DFT results

DFT-PBEsol run on Mg:Hf0.5Zr0.5O2 in the antipolar Pbca phase, 3.12 cation% Mg, with compensating V_O on 1.56% of O sites, epitaxially strained to the (111) plane of the polar phase at -2% biaxial strain, in its own lowest-energy orientation, single Zr16Hf15MgO63 SQS (remark: not checked against measurements) finished: total energy relative to the ferroelectric orthorhombic (Pca2_1) film = -17.1 meV per formula unit